Calculated properties

## thermal ALD of MoSi2 on Si-terminated tetragonal MoSi2(112) from MoO2Cl2, then SiHCl3, then H2, doses: 10 Pa for 2 s then 100 Pa for 10 s then 100 Pa for 10 s, with 5 s purges
a mean-field microkinetic model on r2SCAN+rVV10//rev-vdW-DF2 (worse than guessing on published processes) results
remark: this model missed its lab check; some by-products' volatility is assumed; saturation is unsure, as dense layers rebuild the surface; no growth of MoSi2, with solid SiO2 favoured; that may be false, as this functional puts deposition too far uphill
net Mo growth per cycle (100 °C): 0.014 atoms/nm²
net Si growth per cycle (100 °C): 0.00 atoms/nm²